Simulation summary

GGA-PBEsol predicts that Ir2CoSi6 [No. 164] (same cell size and shape as CoNi2Si6) has a mean distance to the closest neighbouring atom of 2.266 Å and a mean distance d_avg of the 8 nearest atoms from the Ir site of 2.353 Å.
r²SCAN predicts that SnNi4Hf [No. 216] ((001) plane strained biaxially by +1%) has a cell volume per atom of 13 Å³ per atom.
HSE06@PBE predicts that Li5PS4Cl2 [No. 38] ((001) plane strained biaxially by +0.5%) has a computed E_gap of 3.9 eV.
Stillinger-Weber (force field) gives ordered Hg0.5Zn0.5S0.5Se0.5 [No. 156] ((11-20) plane strained biaxially by -0.5%) a cell volume per atom of 24 Å³ per atom.
GGA-PBE gives ordered SrZr0.5Ti0.5O3 [No. 25] a unit-cell parameter a of 4.060 Å, a b lattice parameter of 8.034 Å, a unit-cell edge length c of 4.179 Å, a mass density of 4.999 g cm⁻³ and a mean distance to the closest neighbouring atom of 2.094 Å.
MS2 gives Ag2SiF6 [No. 225] a cell volume per atom of 13 Å³ per atom.
GGA-PBEsol gives Nb2ZrPb3O9 [No. 65] ((001) plane strained biaxially by +2.4%) a cell volume per atom of 14 Å³ per atom.
WC predicts that Ti2HfCN2 [P3m1] (-1% biaxial strain in the (0001) plane) has a computed E_gap of 0.0 eV.